DFT results

Q: What does r2SCAN ΔSCF on r2SCAN+rVV10 geometries give for a surface Co atom (bonded to 9 Co, and to F of the adsorbate; 0.1 Å above the adsorbate-free surface's top heavy atom; one of 7 alike) beside reacted SF6 (split into F4S (on Co) and 2 × F (on Co)) on bare Co(0001) (coverage 1.19 per nm²) (remark: its lab check passed, but had no case like this; other products may be lower; about the mean of a spin-split line)?
A: The Co 2p3/2 chemical shift referenced to the substrate's own Co 2p3/2 line is -0.12 eV, the initial-state part of BE(Co 2p3/2) − BE(substrate Co 2p3/2) is -0.17 eV and the final-state term of ΔEB(Co 2p3/2) relative to the substrate peak is 0.05 eV.

Task: estimate the r2SCAN ΔSCF on r2SCAN+rVV10 geometries result for a surface Co atom (bonded to 7 Si, and to C of the adsorbate; 0.5 Å below the adsorbate-free surface's top heavy atom) beside intact adsorbed CH2 on bare CoSi2(111), ending in a Si-Co-Si trilayer (coverage 0.91 per nm²) (remark: its lab check passed, but had no case like this).
Answer: Co 2p3/2 chemical shift referenced to the substrate's own Co 2p3/2 line -0.17 eV, initial-state part of BE(Co 2p3/2) − BE(substrate Co 2p3/2) -0.04 eV and final-state term of ΔEB(Co 2p3/2) relative to the substrate peak -0.13 eV